Relaxed structures from a DFT study of Fe on Ga's site at the Ga core of the perfect 60° dislocation in GaAs (F-43m)

They can include metastable forms and reference structures, such as a clean host or a free molecule. Learned potentials proposed many of the starting structures, and made any amorphous part.

The defect in the dipole's cell (As288FeGa287, charge -1, net moment 2 μB), relaxed in r2SCAN:
576
Lattice="18.9511 -19.7375 -0.8986 22.6495 19.7375 0.508 0 0 16.0337" pbc="T T T"
As 24.845 -0.421 -0.225
Ga 27.109 0.43 -0.21
As 23.023 -3.705 0.006
Ga 18.343 -2.878 -0.004
Ga 25.327 -2.855 0.011
Ga 23.183 -6.166 0.138
As 16.104 -3.751 0.086
As 20.635 -16.861 0.217
Ga 23.018 -16.026 0.211
As 23.185 -13.559 0.239
As 25.605 -10.276 0.229
Ga 20.927 -9.449 0.223
As 20.876 -6.99 0.162
As 27.954 -6.925 0.199
Ga 16.269 -6.191 0.225
As 30.312 -3.465 0.173
Ga 16.112 -16.028 0.285
As 16.269 -13.575 0.336
Ga 25.551 -12.766 0.252
Ga 18.574 -12.738 0.272
As 18.622 -10.282 0.27
Ga 27.951 -9.44 0.267
Ga 30.294 -6.002 0.262
Ga 14.066 -9.477 0.392
As 14.012 -7.054 0.394
Ga 11.643 -3.015 0.42
As 11.137 -0.639 0.385
As 11.783 -10.286 0.518
Ga 32.805 -2.763 0.48
Ga 9.473 -6.367 0.627
As 7.16 -7.046 0.732
As 9.469 -3.984 0.749
As 40.398 -0.436 0.673
Ga 35.849 0.498 0.743
As 33.367 -0.333 0.802
Fe 30.862 0.713 0.829
Ga 5.163 -2.857 0.881
As 36.437 2.9 0.865
Ga 32.115 3.966 1.013
Ga 34.433 7.044 0.969
As 5.7 -0.44 1.077
Ga 8.129 0.331 1.071
Ga 1.177 0.442 1.054
As 8.82 2.743 1.14
As 29.952 2.95 1.115
As 32.123 6.359 1.063
As 11.316 6.001 1.249
Ga 29.813 10.283 1.172
Ga 11.36 3.45 1.265
Ga 13.655 6.92 1.324
Ga 27.57 7.076 1.26
As 13.657 9.44 1.272
As 27.523 9.497 1.271
Ga 16.002 10.269 1.347
Ga 25.329 13.587 1.346
Ga 25.489 3.725 1.391
As 18.412 6.149 1.406
As 25.324 6.178 1.351
Ga 20.72 6.978 1.402
As 20.672 9.441 1.377
Ga 22.977 10.276 1.354
As 23.025 12.735 1.384
As 16.058 12.758 1.354
Ga 18.418 13.556 1.399
As 25.496 16.04 1.425
As 14.45 -0.542 1.545
As 16.261 2.833 1.46
As 23.24 2.858 1.503
Ga 18.567 3.682 1.49
As 18.604 16.022 1.462
Ga 20.978 16.861 1.471
As 21.384 -0.436 1.75
As 28.675 -0.213 1.675
Ga 16.683 0.385 1.665
Ga 23.65 0.414 1.735
As 19.528 -3.712 2.022
As 26.628 -3.627 2.046
Ga 21.806 -2.877 1.981
Ga 14.935 -2.928 2.073
Ga 28.951 -2.655 2.076
Ga 19.528 -16.021 2.229
Ga 22.037 -12.73 2.244
As 22.095 -10.264 2.229
Ga 24.426 -9.443 2.223
As 17.424 -7.009 2.229
As 24.399 -6.966 2.156
Ga 19.702 -6.166 2.158
Ga 26.727 -6.108 2.176
As 17.189 -16.883 2.271
As 19.706 -13.562 2.268
As 29.118 -10.319 2.29
Ga 17.483 -9.455 2.28
As 31.472 -6.892 2.301
Ga 15.172 -12.723 2.355
As 15.198 -10.289 2.381
Ga 12.869 -6.262 2.416
As 12.75 -3.848 2.403
Ga 10.635 -9.521 2.545
Ga 33.846 -6.116 2.45
As 33.983 -3.629 2.497
As 10.612 -7.121 2.603
Ga 36.416 -2.864 2.567
As 36.923 -0.429 2.702
Ga 39.32 0.424 2.685
Ga 6.071 -6.207 2.76
Ga 8.457 -3.094 2.796
Ga 32.265 0.808 2.85
As 6.154 -3.775 2.86
Ga 35.427 3.802 2.896
As 33.134 3.107 3.011
As 35.529 6.224 2.957
As 9.044 -0.726 3.098
As 2.255 -0.416 3.051
Ga 4.638 0.436 3.079
As 5.198 2.863 3.11
Ga 7.65 3.62 3.139
Ga 28.838 3.807 3.118
Ga 30.987 7.108 3.093
As 7.758 6.112 3.162
As 28.736 6.243 3.213
Ga 10.139 6.89 3.232
As 30.963 9.513 3.152
As 12.671 2.705 3.308
As 24.117 9.45 3.35
Ga 12.488 10.319 3.254
Ga 26.396 10.307 3.287
As 26.423 12.743 3.336
Ga 13.148 0.234 3.428
As 26.639 2.896 3.398
Ga 14.995 3.634 3.421
As 14.883 6.12 3.352
As 21.891 6.156 3.411
Ga 17.212 6.963 3.396
Ga 24.174 6.996 3.357
As 17.181 9.442 3.361
Ga 19.511 10.261 3.381
As 19.568 12.729 3.4
Ga 21.897 13.562 3.398
Ga 24.422 16.887 3.445
As 19.782 2.857 3.517
Ga 22.062 3.698 3.484
As 22.086 16.022 3.464
Ga 27.24 0.486 3.57
As 17.91 -0.444 3.717
As 24.954 -0.407 3.731
Ga 20.174 0.409 3.708
As 23.034 -3.696 4.013
Ga 18.343 -2.877 4.004
Ga 25.343 -2.85 4.001
Ga 23.191 -6.159 4.143
As 16.105 -3.75 4.095
As 20.637 -16.86 4.224
Ga 23.019 -16.024 4.218
As 23.187 -13.557 4.246
As 25.608 -10.272 4.236
Ga 20.929 -9.446 4.231
As 20.882 -6.985 4.169
As 27.961 -6.914 4.205
Ga 16.27 -6.19 4.233
As 30.33 -3.431 4.163
Ga 16.109 -16.033 4.287
As 16.27 -13.578 4.342
Ga 25.553 -12.763 4.259
Ga 18.575 -12.737 4.279
As 18.624 -10.281 4.278
Ga 27.954 -9.432 4.273
Ga 30.3 -5.976 4.269
Ga 14.068 -9.473 4.401
As 14.013 -7.051 4.403
Ga 11.643 -3.016 4.429
As 11.136 -0.64 4.394
As 11.784 -10.278 4.529
Ga 32.837 -2.718 4.493
Ga 9.472 -6.369 4.635
As 7.159 -7.051 4.739
As 40.403 -0.436 4.677
As 33.412 -0.279 4.722
Ga 35.845 0.457 4.705
As 9.468 -3.986 4.757
Ga 5.162 -2.857 4.89
As 36.447 2.871 4.862
Ga 32.131 3.994 5.048
Ga 34.437 7.054 4.984
As 5.699 -0.44 5.086
Ga 8.128 0.331 5.079
Ga 1.179 0.442 5.06
As 8.82 2.743 5.148
As 32.125 6.38 5.087
As 29.907 3.117 5.182
Ga 27.583 7.046 5.227
Ga 29.813 10.277 5.178
Ga 11.36 3.451 5.273
As 11.316 6.002 5.257
Ga 13.655 6.922 5.332
As 13.658 9.443 5.28
As 27.529 9.475 5.263
Ga 25.482 3.721 5.394
As 18.412 6.15 5.414
As 25.33 6.172 5.353
Ga 20.721 6.977 5.41
As 20.672 9.441 5.385
Ga 16.002 10.272 5.354
Ga 22.978 10.275 5.361
As 23.025 12.735 5.393
As 16.059 12.761 5.359
Ga 18.418 13.559 5.405
Ga 25.329 13.586 5.356
As 25.495 16.04 5.435
As 16.262 2.834 5.468
As 23.237 2.855 5.5
Ga 18.569 3.683 5.495
As 18.603 16.026 5.464
Ga 20.979 16.862 5.476
As 14.45 -0.541 5.554
As 21.413 -0.434 5.736
As 28.303 -0.364 5.746
Ga 16.683 0.385 5.673
Ga 23.691 0.417 5.69
As 19.531 -3.71 6.029
Ga 21.809 -2.877 5.984
As 26.619 -3.652 6.056
Ga 14.935 -2.927 6.081
Ga 28.968 -2.762 6.109
Ga 30.276 0.91 6.087
Ga 19.528 -16.022 6.236
As 22.094 -10.266 6.237
Ga 24.425 -9.448 6.23
As 17.425 -7.008 6.237
As 24.394 -6.973 6.164
Ga 19.705 -6.165 6.165
Ga 26.722 -6.128 6.185
As 17.191 -16.883 6.275
As 19.706 -13.563 6.275
Ga 22.037 -12.731 6.251
As 29.119 -10.317 6.297
Ga 17.484 -9.455 6.288
As 31.475 -6.885 6.306
Ga 15.177 -12.725 6.363
As 15.2 -10.29 6.389
Ga 12.869 -6.26 6.425
As 12.75 -3.847 6.412
Ga 33.849 -6.113 6.456
As 34.002 -3.626 6.498
Ga 10.636 -9.516 6.557
As 10.613 -7.117 6.613
Ga 36.432 -2.859 6.576
As 36.935 -0.425 6.691
Ga 39.322 0.423 6.687
Ga 6.071 -6.21 6.768
Ga 8.456 -3.095 6.804
Ga 32.559 0.728 6.829
As 6.152 -3.777 6.868
Ga 35.453 3.793 6.889
As 33.168 3.087 7.011
As 35.537 6.216 6.963
As 9.042 -0.727 7.106
As 2.252 -0.413 7.06
Ga 4.636 0.437 7.088
As 5.199 2.864 7.118
Ga 7.65 3.621 7.147
Ga 30.991 7.123 7.115
Ga 28.765 3.912 7.191
As 7.759 6.113 7.169
As 28.715 6.317 7.243
Ga 10.139 6.892 7.239
As 30.962 9.525 7.166
As 12.672 2.706 7.316
Ga 12.488 10.323 7.262
Ga 26.402 10.289 7.287
As 26.425 12.731 7.34
Ga 13.148 0.234 7.436
As 26.607 2.906 7.427
Ga 14.997 3.634 7.429
As 14.883 6.12 7.36
As 21.896 6.153 7.417
Ga 17.213 6.964 7.404
Ga 24.179 6.994 7.363
As 17.181 9.443 7.367
As 24.118 9.447 7.356
Ga 19.51 10.263 7.388
As 19.567 12.731 7.407
Ga 21.896 13.563 7.405
As 19.784 2.856 7.523
Ga 22.064 3.694 7.492
As 22.084 16.024 7.472
Ga 24.42 16.89 7.453
As 17.921 -0.443 7.718
Ga 20.19 0.408 7.702
Ga 27.065 0.487 7.697
As 24.84 -0.435 7.77
As 23.025 -3.707 8.021
Ga 18.344 -2.878 8.011
Ga 25.335 -2.87 8.015
As 16.106 -3.75 8.102
As 20.637 -16.86 8.232
Ga 23.019 -16.025 8.226
As 25.607 -10.274 8.245
Ga 20.928 -9.45 8.239
As 20.877 -6.989 8.178
As 27.96 -6.92 8.216
Ga 16.27 -6.191 8.241
Ga 23.185 -6.169 8.152
As 30.341 -3.44 8.194
Ga 16.116 -16.035 8.295
As 23.187 -13.558 8.254
Ga 25.552 -12.764 8.268
Ga 18.576 -12.739 8.288
As 18.623 -10.283 8.286
Ga 27.954 -9.437 8.283
Ga 30.303 -5.991 8.282
As 16.273 -13.579 8.351
Ga 14.067 -9.476 8.409
As 14.013 -7.053 8.411
Ga 11.642 -3.015 8.437
As 11.135 -0.639 8.402
As 11.784 -10.285 8.536
Ga 32.873 -2.742 8.507
Ga 9.471 -6.367 8.645
As 40.398 -0.433 8.687
Ga 35.902 0.443 8.722
As 7.159 -7.048 8.751
As 9.468 -3.984 8.766
As 33.506 -0.324 8.775
Ga 5.16 -2.856 8.897
As 36.457 2.868 8.868
Ga 32.133 3.969 9.046
Ga 34.439 7.046 8.989
As 5.696 -0.439 9.094
Ga 8.126 0.331 9.088
Ga 1.175 0.442 9.07
As 32.129 6.36 9.093
As 8.819 2.743 9.156
As 29.891 3.132 9.192
Ga 29.812 10.281 9.193
Ga 11.36 3.451 9.281
As 11.316 6.002 9.265
Ga 13.655 6.921 9.34
Ga 27.569 7.063 9.274
As 13.658 9.443 9.287
As 27.523 9.488 9.285
Ga 25.466 3.73 9.433
As 18.414 6.149 9.42
As 25.32 6.178 9.372
Ga 20.723 6.976 9.417
As 20.672 9.441 9.392
Ga 16.002 10.272 9.362
Ga 22.978 10.275 9.368
As 23.024 12.735 9.399
As 16.059 12.762 9.366
Ga 18.418 13.56 9.415
Ga 25.328 13.586 9.358
As 25.493 16.04 9.44
As 16.265 2.833 9.475
As 23.225 2.856 9.52
Ga 18.572 3.681 9.504
As 18.606 16.026 9.476
Ga 20.98 16.864 9.487
As 14.454 -0.541 9.559
Ga 16.69 0.384 9.676
Ga 23.637 0.415 9.737
As 21.377 -0.442 9.758
As 28.273 -0.361 9.773
As 19.526 -3.715 10.038
Ga 21.804 -2.882 9.996
As 26.608 -3.658 10.071
Ga 14.935 -2.927 10.088
Ga 28.952 -2.767 10.121
Ga 30.256 0.911 10.065
Ga 19.531 -16.022 10.245
As 22.092 -10.268 10.246
Ga 24.423 -9.452 10.239
As 17.422 -7.011 10.245
As 24.39 -6.977 10.174
Ga 19.701 -6.169 10.174
Ga 26.719 -6.135 10.196
As 17.196 -16.884 10.284
As 19.707 -13.563 10.284
Ga 22.037 -12.733 10.26
As 29.118 -10.321 10.307
Ga 17.482 -9.458 10.296
As 31.474 -6.894 10.319
Ga 15.176 -12.728 10.37
As 15.198 -10.293 10.397
Ga 12.869 -6.261 10.433
As 12.751 -3.847 10.419
Ga 33.85 -6.126 10.469
As 34.004 -3.641 10.523
Ga 10.636 -9.519 10.563
As 10.612 -7.12 10.62
Ga 36.435 -2.864 10.592
As 36.944 -0.431 10.726
Ga 39.328 0.422 10.709
Ga 6.07 -6.204 10.777
Ga 8.456 -3.093 10.812
Ga 32.54 0.733 10.799
As 6.152 -3.772 10.876
Ga 35.453 3.789 10.89
As 33.167 3.081 11.017
As 35.535 6.213 10.971
As 9.044 -0.725 11.114
As 2.247 -0.414 11.072
Ga 4.632 0.437 11.098
As 5.196 2.863 11.128
Ga 30.994 7.109 11.124
Ga 7.649 3.619 11.156
As 7.757 6.111 11.178
Ga 10.139 6.889 11.248
As 30.964 9.514 11.173
As 12.673 2.706 11.323
Ga 28.782 3.876 11.255
As 28.721 6.294 11.266
Ga 12.488 10.315 11.271
Ga 26.392 10.309 11.299
As 26.421 12.745 11.348
Ga 13.152 0.235 11.443
Ga 14.998 3.633 11.437
As 14.884 6.119 11.367
As 21.89 6.155 11.429
Ga 17.214 6.963 11.411
Ga 24.171 6.997 11.382
As 17.182 9.442 11.375
As 24.115 9.45 11.367
Ga 19.511 10.263 11.397
As 19.567 12.731 11.417
Ga 21.897 13.564 11.414
As 19.781 2.856 11.536
As 26.606 2.905 11.451
Ga 22.061 3.697 11.514
As 22.083 16.025 11.483
Ga 24.42 16.888 11.462
As 17.91 -0.445 11.732
Ga 20.174 0.408 11.725
Ga 27.063 0.489 11.746
As 24.835 -0.433 11.787
As 23.021 -3.708 12.031
Ga 18.342 -2.88 12.02
Ga 25.328 -2.868 12.034
As 16.104 -3.752 12.111
As 20.634 -16.861 12.244
Ga 23.017 -16.026 12.237
Ga 20.926 -9.451 12.248
As 20.875 -6.991 12.187
As 27.954 -6.926 12.227
Ga 16.268 -6.192 12.25
Ga 23.182 -6.17 12.162
As 30.323 -3.452 12.203
Ga 16.118 -16.035 12.3
As 23.185 -13.559 12.264
Ga 25.551 -12.767 12.277
Ga 18.575 -12.74 12.296
As 18.622 -10.284 12.295
As 25.605 -10.277 12.254
Ga 27.952 -9.442 12.292
Ga 30.296 -6.001 12.291
As 16.272 -13.58 12.359
Ga 14.065 -9.478 12.416
As 14.011 -7.055 12.419
Ga 11.644 -3.014 12.445
As 11.139 -0.638 12.408
As 11.782 -10.288 12.544
Ga 32.84 -2.765 12.518
Ga 9.472 -6.366 12.652
As 40.392 -0.434 12.71
Ga 35.866 0.447 12.738
As 7.16 -7.045 12.756
As 9.469 -3.983 12.774
As 33.44 -0.334 12.763
Ga 5.162 -2.856 12.907
As 36.458 2.866 12.871
Ga 34.432 7.042 12.995
As 5.698 -0.439 13.102
Ga 8.128 0.331 13.096
Ga 1.173 0.442 13.086
Ga 32.124 3.946 13.059
As 32.125 6.344 13.104
As 8.82 2.743 13.165
As 29.912 3.063 13.243
Ga 29.812 10.284 13.196
Ga 11.361 3.449 13.289
As 11.316 6 13.273
Ga 13.656 6.918 13.348
Ga 27.56 7.082 13.272
As 13.659 9.438 13.296
As 27.52 9.502 13.286
As 18.412 6.149 13.431
As 25.32 6.176 13.381
Ga 20.72 6.977 13.429
As 20.671 9.441 13.402
Ga 16.004 10.267 13.372
Ga 22.977 10.278 13.378
As 23.024 12.737 13.408
As 16.061 12.755 13.378
Ga 18.419 13.558 13.427
Ga 25.328 13.588 13.371
As 16.262 2.834 13.485
As 23.234 2.859 13.535
Ga 18.568 3.682 13.515
Ga 25.483 3.725 13.472
As 18.604 16.026 13.495
As 25.494 16.041 13.45
Ga 20.978 16.863 13.5
As 14.451 -0.541 13.57
Ga 16.684 0.385 13.69
As 21.382 -0.438 13.771
As 28.264 -0.363 13.791
Ga 23.646 0.419 13.76
As 19.526 -3.714 14.047
Ga 21.803 -2.879 14.007
As 26.604 -3.658 14.082
Ga 14.936 -2.927 14.097
Ga 28.945 -2.755 14.13
Ga 24.421 -9.453 14.248
As 24.387 -6.979 14.183
Ga 19.701 -6.168 14.183
Ga 26.713 -6.134 14.206
As 17.182 -16.883 14.299
Ga 19.524 -16.024 14.257
As 19.703 -13.565 14.294
Ga 22.034 -12.734 14.269
As 22.09 -10.269 14.255
As 29.117 -10.322 14.316
Ga 17.483 -9.456 14.304
As 17.422 -7.01 14.254
As 31.472 -6.9 14.325
Ga 15.178 -12.724 14.377
As 15.199 -10.29 14.406
Ga 12.871 -6.259 14.441
As 12.751 -3.846 14.428
Ga 33.846 -6.129 14.477
As 33.99 -3.645 14.532
Ga 30.123 0.961 14.495
Ga 10.638 -9.515 14.571
As 10.614 -7.116 14.628
Ga 36.417 -2.862 14.605
Ga 39.302 0.425 14.724
Ga 6.071 -6.206 14.785
Ga 8.457 -3.094 14.821
As 36.893 -0.421 14.752
Ga 32.593 0.718 14.807
As 6.154 -3.774 14.885
Ga 35.466 3.8 14.889
As 33.191 3.079 15.022
As 35.538 6.22 14.976
As 9.045 -0.726 15.122
As 2.255 -0.415 15.079
Ga 4.638 0.437 15.106
As 5.198 2.863 15.136
Ga 30.986 7.125 15.123
Ga 7.65 3.619 15.164
As 7.757 6.111 15.187
As 30.966 9.527 15.177
As 12.672 2.705 15.332
Ga 28.821 3.943 15.263
As 28.706 6.343 15.263
Ga 10.139 6.888 15.257
Ga 12.488 10.312 15.278
Ga 26.396 10.302 15.312
Ga 14.996 3.633 15.446
As 14.883 6.119 15.377
As 21.892 6.155 15.438
Ga 17.212 6.962 15.422
Ga 24.174 7.001 15.389
As 17.181 9.441 15.386
As 24.115 9.453 15.375
Ga 19.511 10.261 15.406
As 19.568 12.728 15.426
As 26.423 12.74 15.359
Ga 21.897 13.562 15.424
Ga 13.149 0.234 15.453
As 19.78 2.857 15.545
As 26.658 2.884 15.454
Ga 22.06 3.695 15.523
As 22.086 16.022 15.491
Ga 24.422 16.888 15.471
As 17.911 -0.444 15.743
Ga 20.177 0.409 15.736
